InTlF₆ (space group P3) by DFT-PBEsol -> E − E(R-3 ordering) -0.966 meV atom⁻¹
CdHfO₃ (cadmium hafnate) (space group R3), R3 order with 88% unlike pairs by DFT-HSE06 -> E − E(R-3 ordering) 32.46 meV atom⁻¹
MgTiCl₆ (space group P3) by mBEEF (remark: doubtful: it includes the strain energy of another functional's geometry) -> E − E(R-3 ordering) 19.11 meV atom⁻¹
CdIn₂SiO₆ (space group R3), R3 order with 65% unlike pairs by SevenNet-0 (machine-learned potential) -> E − E(R-3 ordering) -10.77 meV atom⁻¹